Simulation summary

Task: estimate the LDA result for the (10-10) surface plane of rhombohedral RuNi (space group R-3m) (thickness t = 6.0 Å) (remark: doubtful: it includes the strain energy of another functional's geometry).
Answer: γ_surf 3.1 J m⁻²

Task: estimate the PBEsol result for the (11-20) surface plane of trigonal CdSnSb2 (space group P3m1) (thickness t = 6.9 Å).
Answer: γ_surf 0.4 J m⁻²

Q: What does MACE-MPA-0 (machine-learned potential) give for the (001) surface of B20 MnSi (space group P213) (9.0 Å film)?
A: The γ_surf is 2.0 J m⁻².

Q: What does PBE give for the (110) surface of ZnO (space group F-43m) (8.2 Å film)?
A: The γ_surf is 0.9 J m⁻².

Task: estimate the revPBE result for the (111) surface plane of L12 LiAu3 (thickness t = 4.6 Å) (remark: doubtful: it includes the strain energy of another functional's geometry).
Answer: γ_surf 0.4 J m⁻²

Task: estimate the PBEsol result for the (11-20) surface plane of trigonal Sr2CaF6 (space group P-3m1) (thickness t = 3.9 Å) (remark: doubtful: it includes the strain energy of another functional's geometry).
Answer: γ_surf 0.5 J m⁻²

Task: estimate the revPBE+D3(BJ) result for the (001) surface plane of rock-salt CsBr (thickness t = 7.2 Å) (remark: doubtful: it includes the strain energy of another functional's geometry).
Answer: γ_surf 0.2 J m⁻²

Task: estimate the r2SCAN result for the (101) surface plane of tetragonal RuNiSi4 (space group P4/mmm) (thickness t = 12.8 Å) (remark: doubtful: it includes the strain energy of another functional's geometry).
Answer: γ_surf 1.1 J m⁻²

Q: What does PBE give for the (100) surface of In2NAs (space group Pmn21) (7.8 Å film)?
A: The γ_surf is 0.3 J m⁻².

Task: estimate the PET-OMat-S (machine-learned potential) result for the (001) surface of CuSe2 (space group Pa-3) (12.0 Å film).
Answer: γ_surf 0.1 J m⁻²

Task: estimate the WC result for the (010) surface plane of monoclinic Pt2AuAg (space group C2/m) (thickness t = 4.2 Å) (remark: doubtful: it includes the strain energy of another functional's geometry).
Answer: γ_surf 2.1 J m⁻²

Task: estimate the PBEsol result for the (11-20) surface plane of WC-type MoN (space group P-6m2) (thickness t = 7.1 Å).
Answer: γ_surf 2.3 J m⁻²

Task: estimate the LDA result for the (100) surface plane of tetragonal HfO2 (space group P4_2/nmc) (thickness t = 10.8 Å) (remark: doubtful: the cells may differ in a second way, such as a distortion that only some of them made, so their differences needn't come from the stated change).
Answer: γ_surf 1.5 J m⁻²

Q: What does MACE-MPA-0 (machine-learned potential) give for the (010) surface plane of monoclinic AlB3N2P2 (space group Cm) (thickness t = 6.1 Å)?
A: The γ_surf is 0.6 J m⁻².

Task: estimate the PBEsol result for the (100) surface plane of monoclinic TaMnSi4 (space group C2/m) (thickness t = 7.8 Å) (remark: doubtful: it includes the strain energy of another functional's geometry).
Answer: γ_surf 1.8 J m⁻²

Task: estimate the PBE result for the (110) surface plane of cubic Mg2AgZn (space group Fm-3m) (thickness t = 14.1 Å).
Answer: γ_surf 0.7 J m⁻²